Calculated properties

Compound; System; Method; Remark; E_v of the slab's upper half relative to E_vac [eV]; CBM of the slab's upper half vs. vacuum [eV]
fluorinated anatase TiO₂(001) with 4.7 terminal F per nm², after adsorption of 6.2 HF per nm²; A = 1.28 nm² per surface cell; HSE06//r²SCAN+rVV10; a rebuilt layer, which a real surface needn't reach; -8.98; -5.29